Calculated properties

With MACE-MPA-0 (machine-learned potential), we obtain for SrGaTaO5 (C2/c) a formation enthalpy of -2.86 eV atom⁻¹.
Calculations on NbMnAl (P6_3/mmc) (ferromagnetic) with r2SCAN (remark: doubtful) yield a formation enthalpy of -0.27 eV atom⁻¹.
Calculations on LiMgFeO3 (Imm2) with PBEsol (remark: doubtful: it relaxed to a cell whose proportions differ from the given one's by over 8%) yield a formation enthalpy of -2.00 eV atom⁻¹.
Calculations on phosphorus pentaiodide (P4/nmm) with LDA (remark: doubtful: it includes the strain energy of another functional's geometry) yield a formation enthalpy of -0.32 eV atom⁻¹.
With MACE-MPA-0 (machine-learned potential), we obtain for KLaTi2O6 (Amm2) (started as Amm2) a formation enthalpy of -3.20 eV atom⁻¹.
Calculations on In4NP2As (I-42m) with PBEsol yield a formation enthalpy of -0.07 eV atom⁻¹.
With r2SCAN, we obtain for BaSrLaFeO6 (F-43m) (remark: not the ground state) a formation enthalpy of -2.65 eV atom⁻¹.
Calculations on TaAlCo4Mo2 (P-4m2) with PET-OMat-S (machine-learned potential) yield a formation enthalpy of 0.05 eV atom⁻¹.
Calculations on Al2GaN2As (I4mm) with PET-OMAD-S (machine-learned potential) yield a formation enthalpy of -0.29 eV atom⁻¹.
Calculations on Li3AgCl4 (R3m) with HSE06 yield a formation enthalpy of -1.60 eV atom⁻¹.
Calculations on RaSnF6 (R-3) with HSE06 yield a formation enthalpy of -3.19 eV atom⁻¹.
Calculations on Al2STe2 (Imm2) with LDA yield a formation enthalpy of -0.61 eV atom⁻¹.
With HSE06, we obtain for NbTa3B4 (Pmm2) (remark: doubtful: it includes the strain energy of another functional's geometry) a formation enthalpy of -0.95 eV atom⁻¹.
With MS-PBEl, we obtain for Ba6Re2N6O (R-3) (remark: doubtful: it includes the strain energy of another functional's geometry) a formation enthalpy of -0.83 eV atom⁻¹.
Calculations on Sn5C4O (R-3m) with SevenNet-l3i5 (machine-learned potential) yield a formation enthalpy of 0.86 eV atom⁻¹.
Calculations on ordered Hf1.5Ti0.5O (C2/m) with r2SCAN yield a formation enthalpy of -1.88 eV atom⁻¹.
Calculations on MnAl2B2 (P4/mbm) with PBEsol yield a formation enthalpy of -0.17 eV atom⁻¹.
With MACE-MPA-0+D3(BJ) (machine-learned potential), we obtain for In2Sc3AlN6 (Pm) a formation enthalpy of -1.18 eV atom⁻¹.
With r2SCAN+rVV10, we obtain for PdGeS2Se (C2/m) a formation enthalpy of -0.44 eV atom⁻¹.
Calculations on Nb2Ni2GeSi (Pmc21) with r2SCAN yield a formation enthalpy of -0.65 eV atom⁻¹.
With SG4, we obtain for La4Zn2Ga (R-3m) a formation enthalpy of -0.25 eV atom⁻¹.
With PBEsol, we obtain for NaIn3 (Pm-3m) a formation enthalpy of -0.10 eV atom⁻¹.
Calculations on LaYFe2CGe2 (Cm) with PET-OMat-S (machine-learned potential) yield a formation enthalpy of -0.59 eV atom⁻¹.
Calculations on Hf2SnS5Se (P3m1) with PET-OMat-S+D3(BJ) (machine-learned potential) yield a formation enthalpy of -1.26 eV atom⁻¹.